Computed values

formula	space group	system	method	result
ZrTaSeTe3	No. 156	-	DFT-LDA	DOS within ~0.2 eV of E_F 0.531 states/eV per atom
TiRh2	Cmmm	-0.5% biaxial strain in the (001) plane	LDA (VWN)	DOS within ~0.2 eV of E_F 0.710 states/eV per atom
ordered Si0.5Ge0.5	No. 194	-	DFT (PBEsol)	DOS within ~0.2 eV of E_F 0.341 states/eV per atom; mean Fermi speed 11.73 10⁵ m/s; relative energy vs. the sphalerite-type polymorph 260.1 meV per atom
NbRuRhCu	No. 47	-	DFT (PBEsol)	DOS within ~0.2 eV of E_F 0.919 states/eV per atom; mean Fermi speed 2.808 10⁵ m/s; Voigt–Reuss–Hill shear modulus 105.8 GPa; Young's modulus (Voigt–Reuss–Hill average) 278.3 GPa; unscreened plasma energy averaged over polarisation directions 4.502 eV; product of resistivity and electron mean free path, averaged over directions 9.026 10⁻¹⁶ Ω m²
VAlO3	No. 148	-	DFT (PBEsol)	DOS within ~0.2 eV of E_F 0.545 states/eV per atom; spin polarization around the Fermi energy 99.56 %; maximum spin magnetic moment on a single atom 1.561 Bohr magnetons
Y4PdZn	P4/mmm	-	r2SCAN meta-GGA	DOS within ~0.2 eV of E_F 0.994 states/eV per atom
PrAuSn	No. 186	on the lattice of PrAuGe	HSEsol	DOS within ~0.2 eV of E_F 0.136 states/eV per atom; spin polarization around the Fermi energy 60.69 %; maximum spin magnetic moment on a single atom 1.994 Bohr magnetons
SrCaLa2Au	No. 123	-	r2SCAN+SOC	DOS within ~0.2 eV of E_F 1.409 states/eV per atom
CuGeAsTe	No. 160	-	DFT-LDA	DOS within ~0.2 eV of E_F 0.280 states/eV per atom; mean Fermi speed 4.718 10⁵ m/s
Rh2NiCu4	No. 139	on the lattice of Rh2NiZn4	HISS	DOS within ~0.2 eV of E_F 0.264 states/eV per atom; spin polarization around the Fermi energy -25.85 %; maximum spin magnetic moment on a single atom 0.946 Bohr magnetons
ScCuSi	No. 194	+0.8% biaxial strain in the (0001) plane	HSE06 hybrid DFT	DOS within ~0.2 eV of E_F 0.261 states/eV per atom; energy difference ΔE with respect to the unstrained lattice 1.541 meV per atom; mean biaxial stress (tension positive) 1.963 GPa
LaMgAuAg	No. 160	-	DFT-LDA	DOS within ~0.2 eV of E_F 0.649 states/eV per atom; mean Fermi speed 5.139 10⁵ m/s
LaNiCuSi2	I-4m2	-	DFT-LDA	DOS within ~0.2 eV of E_F 0.416 states/eV per atom
Ru2CuNi	No. 25	on the lattice of Ru2PtNi	r2SCAN meta-GGA	DOS within ~0.2 eV of E_F 0.979 states/eV per atom; mean Fermi speed 3.334 10⁵ m/s; unscreened plasma energy averaged over polarisation directions 5.292 eV; product of resistivity and electron mean free path, averaged over directions 7.128 10⁻¹⁶ Ω m²
AgNi2VS4	No. 111	+2.4% uniaxial strain along [110], other dimensions held	DFT-LDA	DOS within ~0.2 eV of E_F 0.777 states/eV per atom; spin polarization around the Fermi energy -52.32 %; maximum spin magnetic moment on a single atom 0.548 Bohr magnetons
Ca2Rh3Ni	No. 166	-2% uniaxial strain along [1-100]	r2SCAN+rVV10	DOS within ~0.2 eV of E_F 0.809 states/eV per atom; energy difference ΔE with respect to the unstrained lattice 3.387 meV per atom; uniaxial stress (tension positive) -3.243 GPa